Simulation summary

[r2SCAN+U+rVV10] RbCuInBr6 (space group P1): electrons per atom (filled shells, In 5p) = 1.5, electrons per atom (filled shells, Br 4p) = 5.4, band centre from the valence band top (filled shells, Br 4p) = -1.62 eV
[r2SCAN meta-GGA] ScPd6Cu (space group P4/mmm): quadrupole coupling size (Cu) = 1.95 MHz, highest NQR line (Cu) = 0.975 MHz
[r2SCAN+rVV10 shifted to the HSE06 gap] Na4CdP2 (space group R-3m): theoretical onset above band gap = 0.54 eV, onset of direct absorption at 10 per μm = 2.63 eV, direct absorption at 589 nm = 2.2 per μm, efficiency of an ideal solar cell 0.5 μm thick by direct absorption = 17.1 %
[r2SCAN+rVV10] CsCoUSe3 (space group P2_1/m): formation energy = -1.23 eV per atom
[r2SCAN+U] DyMnO3 (space group Pnma): hole mass (along b) = 1.9 m_e, hole mass (along a) = 2.6 m_e, hole mass (along c) = 4.5 m_e
[r2SCAN+rVV10] Ba6RhP2I3 (space group C2/m): theoretical least direct gap with spin-orbit coupling = 1.76 eV
[r2SCAN meta-GGA] Li2SrCu2As2 (space group R-3m): mean Bader charge (Li) = 0.86 e, mean Bader charge (Sr) = 1.42 e, mean Bader charge (Cu) = -0.14 e, mean Bader charge (As) = -1.43 e
[r2SCAN meta-GGA] Pd2Pt9Sb (space group P4/mmm): interband ε2 (3 eV) = 13, interband ε2 (5 eV) = 5.6
[r2SCAN shifted to the HSE06 gap] Rb3Rh2O4 (space group Cmcm): refractive index at 589 nm (along a) = 2.08, refractive index at 589 nm (along b) = 2.63, refractive index at 589 nm (along c) = 1.54
[r2SCAN+rVV10] Rb2UGeTe4 (space group P2/m): field gradient Vzz (Ge) = 2.29 ×10²¹ V/m², field gradient's asymmetry (Ge) = 0.58, quadrupole coupling size (Ge) = 10.9 MHz, highest NQR line (Ge) = 1.76 MHz
[HSE06 hybrid DFT] Si2Te2I (space group P-1): theoretical least direct gap = 2.36 eV, theoretical band gap with spin-orbit coupling = 1.87 eV, theoretical least direct gap with spin-orbit coupling = 2.28 eV
[r2SCAN meta-GGA] ZrPtZn11 (space group C2/m): bulk modulus = 116 GPa
[r2SCAN+rVV10] C11H10Br2O3 (space group P2_1): volume = 10.2 Å³ per atom
[r2SCAN+rVV10 shifted to the HSE06 gap] GdInTe2 (space group R-3m): refractive index at 589 nm (across c) = 3.92, refractive index at 589 nm (along c) = 4.11
[r2SCAN meta-GGA] ordered Ba0.5Sr0.5ZnF4 (space group I-4): elastic constant (C16) = 11.1 GPa
[r2SCAN meta-GGA] ordered YIn0.75Ga0.25 (space group Pmm2): Curie temperature = 48 K, mean field temperature = 54 K, Curie Weiss temperature = 54 K, magnon bandwidth = 166 meV
[r2SCAN+U+rVV10] Cs3Cu2CdBr9 (space group P-3m1): interband ε2 (3 eV) = 0.75, interband ε2 (5 eV) = 1.0
[r2SCAN meta-GGA] ScPd2In2 (space group P-3m1): permittivity at 633 nm (ε1) = 2.6, permittivity at 633 nm (ε2) = 21
[r2SCAN+rVV10 shifted to the HSE06 gap] Cs3YSb2 (space group Ibam): refractive index at 589 nm (along a) = 3.11, refractive index at 589 nm (along b) = 3.21, refractive index at 589 nm (along c) = 3.06
[r2SCAN shifted to the HSE06 gap] Rb2TlMgF5 (space group Immm): refractive index at long wavelengths = 1.58, electronic permittivity = 2.50, refractive index at 589 nm = 1.60, birefringence at long wavelengths = 0.010, birefringence at 589 nm = 0.011, Abbe number = 46
[r2SCAN meta-GGA] ScZrPd (space group P4mm): mean Bader charge (Sc) = 1.45 e, mean Bader charge (Zr) = 0.27 e, mean Bader charge (Pd) = -1.63 e
[r2SCAN meta-GGA] Sc2Zn2Al (space group P4/mbm) (remark: metallic, and in good metals electrons carry most of the heat): bulk over shear modulus = 2.19, longitudinal sound speed = 5.51 km/s, transverse sound speed = 2.94 km/s, mean sound speed = 3.28 km/s, Debye temperature = 370 K, minimum lattice thermal conductivity = 0.91 W/(m K)
[r2SCAN meta-GGA] MgCuGe (space group P4/nmm): field gradient Vzz (Mg) = -0.72 ×10²¹ V/m², field gradient's asymmetry (Mg) = 0.00, quadrupole coupling size (Mg) = 3.47 MHz, highest NQR line (Mg) = 1.04 MHz, field gradient Vzz (Cu) = 0.44 ×10²¹ V/m², field gradient's asymmetry (Cu) = 0.00
[r2SCAN+rVV10 shifted to the HSE06 gap] KYGeCl6 (space group P-31c): refractive index at long wavelengths = 1.81, electronic permittivity = 3.29, refractive index at 589 nm = 1.86, birefringence at long wavelengths = 0.048, birefringence at 589 nm = 0.057, Abbe number = 24
[r2SCAN meta-GGA] In2AsSe (space group R-3m): states at the Fermi level = 0.19 per eV per atom
[r2SCAN+rVV10 shifted to the HSE06 gap] ordered Rb2Sn0.5Si0.5Se3 (space group P1): onset of direct absorption at 1 per μm = 2.96 eV, theoretical onset above band gap = 0.17 eV, onset of direct absorption at 10 per μm = 3.72 eV, direct absorption at 589 nm = 0.00 per μm, efficiency of an ideal solar cell 0.5 μm thick by direct absorption = 5.0 %
[r2SCAN meta-GGA] CaMnIn4S8 (space group R3m): magnetic moment = 0.00 μB per atom
[r2SCAN meta-GGA] Ti9ZnAl2 (space group P4/mmm): largest spin moment within a sphere = 0.56 μB, best other order less best altermagnet = -3.2 meV per magnetic atom
[r2SCAN meta-GGA] Sc2ZrNiAg2Al3 (space group Amm2): volume = 17.8 Å³ per atom
[r2SCAN+rVV10 shifted to the HSE06 gap] BaCu2SnSe3S (space group P1): refractive index at 589 nm (at 35° from a) = 2.72, refractive index at 589 nm (at 41° from b) = 3.23, refractive index at 589 nm (at 9° from c) = 3.53
[r2SCAN+rVV10] K8As2Te (space group Immm): field gradient Vzz (As) = -4.04 ×10²¹ V/m², field gradient's asymmetry (As) = 0.17, quadrupole coupling size (As) = 30.4 MHz, highest NQR line (As) = 15.2 MHz, field gradient Vzz (Te) = 7.23 ×10²¹ V/m², field gradient's asymmetry (Te) = 0.08
[r2SCAN meta-GGA] NiPt2 (space group P-3m1): absorption of a small sphere in water (400 to 700 nm) = 12 μm²/μm³, absorption of a small sphere in water (700 to 1350 nm) = 2.5 μm²/μm³